Computed values

[SevenNet-l3i5 (machine-learned potential)] Zr3CeO8 (space group Pm-3m) (remark: doubtful: the cell and its end members may not have kept one structure): ΔE_mix vs. Fm-3m CeO2 and Fm-3m ZrO2 = 18.65 meV atom⁻¹
[PBE] ZrCe3O8 (space group Pm-3m) (remark: doubtful: it includes the strain energy of another functional's geometry): ΔE_mix vs. Fm-3m CeO2 and Fm-3m ZrO2 = 31.66 meV atom⁻¹